First-principles data

According to r2SCAN meta-GGA, Cs3VO4 (011) in No. 59 has a surface energy of 0.22 J m⁻².
According to r2SCAN meta-GGA, the (100) surface of Cs2WO3(TeO3) in No. 198 has a surface energy of 0.24 J m⁻².
According to r2SCAN meta-GGA, Re3Ni (20-21) in No. 194 (without spin polarization) has a surface energy of 3.56 J m⁻².
According to r2SCAN meta-GGA, FeCoB (210) in No. 69 has a surface energy of 2.83 J m⁻².